revPBE predicts that RhCo3 [P-6m2, No. 187] has a magnetization M of 1.45 Bohr magnetons per atom.
GGA-PBE gives As substituting for Se (site 3 of 3) in SnSSe [Cm] (12.5% As) a unit cell dimension a of 13.20 Å, a unit-cell parameter b of 7.523 Å, a lattice constant c of 7.696 Å, an average distance from the dopant site to its 3 nearest neighbors of 2.752 Å and a ΔV_atom/V_atom of -0.292 %.
GGA-PBE predicts that the (100) surface of WAs2 [C2/m] (8.0 Å film) has a mean nearest-neighbour (NN) spacing of 2.580 Å, a height difference between the highest and lowest nuclei in the film of 6.415 Å and a minimum interatomic distance of 2.529 Å.
PET-OMat-S (machine-learned potential) predicts that Zn substituting for Al (site 2 of 3) in Ga3Al3N5P [P3m1] (1 in 9) has an energy of substitution of 2.65 eV.